YRh3 [R-3m] by r2SCAN => elastic stiffness constant C11 288 GPa, elastic stiffness constant C12 143 GPa, elastic stiffness constant C13 112 GPa, elastic stiffness constant C33 308 GPa, elastic stiffness constant C44 39.8 GPa, elastic stiffness constant C14 18.3 GPa
BaSrIn2 [Pmm2] by r2SCAN => elastic stiffness constant C44 8.0 GPa, elastic stiffness constant C55 11.8 GPa, elastic stiffness constant C66 30.1 GPa
Sc-Ni-Rh compound Sc₄NiRh₃ [P4/mmm] by r2SCAN => elastic stiffness constant C11 224 GPa, elastic stiffness constant C12 88.1 GPa, elastic stiffness constant C13 115 GPa, elastic stiffness constant C33 183 GPa, elastic stiffness constant C44 56.3 GPa, elastic stiffness constant C66 54.5 GPa
Sc2CuAl3 [R-3m] by r2SCAN => elastic stiffness constant C11 201 GPa, elastic stiffness constant C12 52.6 GPa, elastic stiffness constant C13 46.8 GPa, elastic stiffness constant C33 210 GPa, elastic stiffness constant C44 66.5 GPa, elastic stiffness constant C14 -4.3 GPa
Co-Ni compound CoNi₃ [Pmm2] by r2SCAN => elastic stiffness constant C11 392 GPa, elastic stiffness constant C12 126 GPa, elastic stiffness constant C13 154 GPa, elastic stiffness constant C22 400 GPa, elastic stiffness constant C23 143 GPa, elastic stiffness constant C33 369 GPa
Ba₅SrTe₆ (barium strontium telluride) [C2/m] by r2SCAN+rVV10 => elastic stiffness constant C44 27.8 GPa, elastic stiffness constant C55 27.9 GPa, elastic stiffness constant C66 20.1 GPa, elastic stiffness constant C15 -11.0 GPa, elastic stiffness constant C25 11.0 GPa, elastic stiffness constant C35 0.0 GPa
La₂Pt₅Si (lanthanum platinum silicide) [Imm2] by r2SCAN => elastic stiffness constant C44 2.7 GPa, elastic stiffness constant C55 34.3 GPa, elastic stiffness constant C66 33.0 GPa
MnFe₃Sb₂(PO₄)₆ [P1] by r2SCAN+U => elastic stiffness constant C44 31.5 GPa, elastic stiffness constant C55 34.8 GPa, elastic stiffness constant C66 43.5 GPa, elastic stiffness constant C14 -5.7 GPa, elastic stiffness constant C15 5.0 GPa, elastic stiffness constant C16 8.4 GPa
La-In-Bi compound La₆InBi [P4/mmm] by r2SCAN => elastic stiffness constant C11 59.1 GPa, elastic stiffness constant C12 30.9 GPa, elastic stiffness constant C13 30.6 GPa, elastic stiffness constant C33 62.0 GPa, elastic stiffness constant C44 29.1 GPa, elastic stiffness constant C66 26.5 GPa
Ba2Ir2Si2B [C2/m] by r2SCAN => elastic stiffness constant C44 35.5 GPa, elastic stiffness constant C55 29.6 GPa, elastic stiffness constant C66 29.0 GPa, elastic stiffness constant C15 2.3 GPa, elastic stiffness constant C25 7.2 GPa, elastic stiffness constant C35 -9.8 GPa
Mn₂RuN (manganese ruthenium nitride) [R3m] by r2SCAN => elastic stiffness constant C11 305 GPa, elastic stiffness constant C12 79.1 GPa, elastic stiffness constant C13 98.2 GPa, elastic stiffness constant C33 369 GPa, elastic stiffness constant C44 99.9 GPa, elastic stiffness constant C14 -7.5 GPa
Li₃CaMnN₃ (lithium calcium manganese nitride) [R3̄] by r2SCAN => elastic stiffness constant C11 208 GPa, elastic stiffness constant C12 52.1 GPa, elastic stiffness constant C13 41.1 GPa, elastic stiffness constant C33 164 GPa, elastic stiffness constant C44 66.6 GPa, elastic stiffness constant C14 3.5 GPa
C3H5N9O3 [P21] by r2SCAN+rVV10 => elastic stiffness constant C46 -2.1 GPa
Nb-W-Mo compound NbW₄Mo₃ [Pmmm] by r2SCAN => elastic stiffness constant C11 499 GPa, elastic stiffness constant C12 174 GPa, elastic stiffness constant C13 174 GPa, elastic stiffness constant C22 455 GPa, elastic stiffness constant C23 220 GPa, elastic stiffness constant C33 450 GPa
LaNiRuGe₂ (lanthanum nickel ruthenium germanide) [I4̄m2] by r2SCAN => elastic stiffness constant C11 208 GPa, elastic stiffness constant C12 85.0 GPa, elastic stiffness constant C13 88.7 GPa, elastic stiffness constant C33 139 GPa, elastic stiffness constant C44 80.8 GPa, elastic stiffness constant C66 88.8 GPa
Nb₂MoO₆ (niobium molybdenum oxide) [C2/m] by r2SCAN+U => elastic stiffness constant C44 148 GPa, elastic stiffness constant C55 124 GPa, elastic stiffness constant C66 85.8 GPa, elastic stiffness constant C15 -43.6 GPa, elastic stiffness constant C25 0.7 GPa, elastic stiffness constant C35 44.8 GPa